First-principles data

a film of Si (110) on AlGaAs2 (112) [zincblende (110)], fit 3 was studied in r2SCAN+rVV10, where its ideal work of separation equals 2.40 J/m², its shortest interatomic distance across the interface equals 2.39 Å and its potential energy step across the interfacial dipole layer equals 0.33 eV.

a film of CeO2 (111) on TiS2 (0001) was studied in r2SCAN+rVV10, where its work of separation W_sep equals 0.49 J/m², its shortest interatomic distance across the interface equals 1.61 Å and its dipole potential step across the interface equals -1.66 eV.

Im-3m Cr(111) on P63/mmc CuS(0001) was studied in r2SCAN+rVV10, where its work of separation W_sep equals 3.55 J/m², its shortest interatomic distance across the interface equals 2.33 Å and its work function difference (Cr minus CuS) equals 0.11 eV.

a film of CdSnP2 (110) on BeTe (110) was studied in r2SCAN+rVV10, where its ideal work of separation equals 1.41 J/m², its shortest interatomic distance across the interface equals 2.10 Å and its potential energy step across the interfacial dipole layer equals 0.01 eV.

Within r2SCAN+rVV10, a film of ZrRh3 (100) on SnO (001) (remark: this method failed a lab check: work of separation) is found to have a work of separation W_sep of 2.31 J/m².

a film of YCrO3 (110) on ZnPdF6 (01-12) was studied in r2SCAN+rVV10, where its work of separation W_sep equals 2.28 J/m², its shortest interatomic distance across the interface equals 1.89 Å and its dipole potential step across the interface equals -4.01 eV.

P63/mmc Ti2AlC(0001) on Fm-3m HfB12(111) was studied in r2SCAN+rVV10, where its work of separation W_sep equals 8.44 J/m², its shortest interatomic distance across the interface equals 2.37 Å and its work function difference (Ti2AlC minus HfB12) equals -1.28 eV.

NbC (110) covered by Pb (001) was studied in r2SCAN+rVV10, where its work of separation W_sep equals 2.02 J/m², its work of adhesion W_ad (at most 2γ_metal) equals 0.93 J/m², its θ_c equals 0 degrees and its equilibrium interface separation d_eq equals 2.17 Å.

PtCoO2 (01−12) covered by Pd (111) was studied in r2SCAN+rVV10, where its work of separation W_sep equals 2.33 J/m², its work of adhesion W_ad (at most 2γ_metal) equals 2.33 J/m², its θ_c equals 77 degrees and its equilibrium interface separation d_eq equals 1.91 Å.

a film of TeO2 (100) on AlF3 (01-12) was studied in r2SCAN+rVV10, where its work of separation W_sep equals 0.41 J/m², its shortest interatomic distance across the interface equals 1.84 Å and its dipole potential step across the interface equals -1.83 eV.

Within r2SCAN+rVV10, I4/mmm WSi2(001) on Fm-3m GeTe(100) (remark: this method failed a lab check: work of separation) is found to have a work of separation W_sep of 1.56 J/m².

Within r2SCAN+rVV10, a film of ZnIn2Se4 (100) on Sr3As4 (110) is found to have a work of separation W_sep of 0.88 J/m², a shortest interatomic distance across the interface of 2.42 Å and a dipole potential step across the interface of 1.75 eV.

a film of BaSrTi2O6 (110) [perovskite (100)] on Ba2NF (10-14) was studied in r2SCAN+rVV10, where its work of separation W_sep equals 3.10 J/m², its shortest interatomic distance across the interface equals 1.82 Å and its dipole potential step across the interface equals 2.56 eV.

a film of TeO2 (110) on CaZnF4 (112) was studied in r2SCAN+rVV10, where its work of separation W_sep equals 0.72 J/m², its shortest interatomic distance across the interface equals 1.91 Å and its dipole potential step across the interface equals -0.71 eV.

Within r2SCAN+rVV10, a film of Bi (0001) on ThO2 (111) (remark: this method failed a lab check: work of separation) is found to have a work of separation W_sep of 0.36 J/m².

Within r2SCAN+rVV10, C-terminated W2C (110) covered by Ir (111) (remark: this method failed its lab check) is found to have a work of separation W_sep of 3.92 J/m², a work of adhesion W_ad (at most 2γ_metal) of 3.92 J/m² and a θ_c of 70 degrees.